Calculations on trigonal AgCuAu₃Sn₃ in No. 156 (biaxially strained by +3% in the (101̄0) plane) with r²SCAN yield a DOS within ~0.2 eV of EF of 0.351 states/eV per atom and an average in-plane normal stress (+ tensile, − compressive) of 1.943 GPa. Calculations on trigonal Zr₃S₅Te in No. 156 with LDA yield a DOS within ~0.2 eV of EF of 0.215 states/eV per atom. Calculations on AlB2-type NbB2 in P6/mmm (+2.25% shear strain between [1-100] and [11-20]) with LDA yield a DOS within ~0.2 eV of EF of 0.351 states/eV per atom and an average vF of 8.018 10⁵ m/s. Calculations on hexagonal La₃IrNi₂Pb₃ in No. 189 (biaxially strained by -2.25% in the (0001) plane) with HSE06 yield a DOS within ~0.2 eV of EF of 0.303 states/eV per atom.